DFT results

CaMgNb2P4 (P4/mmm) / DFT (PBE) / lowest ω_opt(Γ) (< 0 if imaginary) 54.25 1/cm
WTiGe₂ (Pmm2) / DFT (r2SCAN) / a 3.129 Å / cell parameter along the b axis 4.078 Å / c 4.910 Å / volumetric mass density 9.990 g/cm^3 / average nearest-neighbor distance ⟨dNN⟩ 2.655 Å / d_min(W–first shell) 2.645 Å